Calculated properties

formula, system, functional, remark, Pd 3d5/2 core-level binding energy relative to E_F (calibrated against one experimental peak) [eV], Pd 3d5/2 binding energy shift relative to the substrate peak [eV]
bare Pd(111) surface, "surface Pd atom (bonded to 9 Pd, and to C of the adsorbate; 0.1 Å above the adsorbate-free surface's top heavy atom) beside intact adsorbed acetylacetone (enol), adsorption density 0.95 nm⁻²", PBEsol ΔSCF on r²SCAN+rVV10 geometries, "its lab check passed, but had no case like this", 335.39, 0.31